With RPA@r²SCAN, we obtain for ZnHfN$_2$ [I4$_1$/amd] an energy relative to the P3m1 structure of 34.68 meV/atom.
Calculations on CuAu-I ordered InGaAs$_2$ [P$\bar{4}$m2] with DFT (r2SCAN) yield an energy relative to the P3m1 structure of -20.08 meV/atom.